At the DFT (r2SCAN) level, a randomly substituted solid solution of Zr3Ge0.25As0.75 (P4_2/n) shows a volume of 20.9 Å³ per atom.

According to DD-RSH-CAM, the point defect Vac_O in cadmium arsenate (P2_1/c) (reduced coordinates (0.12, 0.56, 0.11), position 4e) (remark: further charges may be stable) has a (2+/0) CTL above the VBM of 3.47 eV and a (2+/0) CTL below the CBM of 1.87 eV.

According to r2SCAN with HSE06 band edges, the point defect W_Sb in double perovskite Ba2O6SbY (remark: further charges may be stable) has a zero-phonon line energy E_ZPL for capture of a hole by the defect with charge 0 of 3.96 eV, a relaxation energy for hole capture in charge state 0 of 0.97 eV, a ⟨ħω⟩ (h⁺ capture, initial q = 0) of 86 meV, a lower bound on the Huang–Rhys factor S for hole capture in charge state 0 of 11.3, a classical barrier for nonradiative hole capture in charge state 0 of 2.30 eV and a luminescence band maximum for radiative capture of a hole by the defect with charge 0 of 2.99 eV.

According to r2SCAN+rVV10 with HSE06 band edges, Zn on Mo's site in 2H-MoS2 (P63/mmc) (remark: further charges may be stable) has a zero-phonon line energy E_ZPL for capture of a hole by the defect with charge -2 of 1.05 eV, a relaxation energy for hole capture in charge state -2 of 0.03 eV, a luminescence band maximum for radiative capture of a hole by the defect with charge -2 of 1.02 eV and a 300 K emission peak width (FWHM) for capture of a VBM hole by the -2 charge state of 0.09 eV.

At the DFT (r2SCAN) level, the (10-1) surface of CuAs2 (P21/c) (ending in Cu over As) shows a perpendicular relaxation of the outermost copper atoms away from the slab's central plane of -1.30 Å.

According to hybrid DFT (HSE06), a (001)-oriented ordered Hf0.5Zr0.5S3 surface (Pm) (outermost layer 2 S, subsurface Hf, from the bulk band edges) has an electron affinity of 4.78 eV.

At the DFT (r2SCAN) level, a (1110)-oriented ordered ZnSe0.2S0.8 surface (I-4m2) (outermost layer Zn5SeS4, subsurface Zn5SeS4) shows an azimuthally averaged tensile surface stress of 0.2 N/m.

At the r2SCAN with HSE06 band edges level, the point defect C_O in silver zinc phosphate (P2_1) (site 2a: 0.33 0.47 0.16) shows a (-/2-) CTL above the VBM of 3.29 eV and a (-/2-) CTL below the CBM of 0.61 eV.